Simulation summary

| formula | space group | functional | remark | energy of formation [eV per atom] |
|---|---|---|---|---|
| MgHg5SeTe5 | P3m1 | DFT (r2SCAN) | - | -0.37 |
| Sn2Hg3Se2Te3 | C2/m | DFT (PBEsol) | - | -0.21 |
| tetragonal Ga2AuAgLa | P4/nmm, No. 129 | optPBE-vdW | - | -0.52 |
| orthorhombic InB3N2As2 | Pmm2, No. 25 | RPA@r²SCAN | - | 0.36 |
| monoclinic NiCa2Ge2 | C2/m, No. 12 | MACE-MPA-0 (machine-learned potential) | - | -0.60 |
| Y8Se3 | R-3m | SevenNet-0 (machine-learned potential) | - | -0.93 |
| trigonal TiHf4Se5Te5 | P3m1, No. 156 | r²SCAN+rVV10 | - | -1.21 |
| Cu2FeGeSe4 | Pmn21 | DFT (PBEsol) | not the ground state | -0.18 |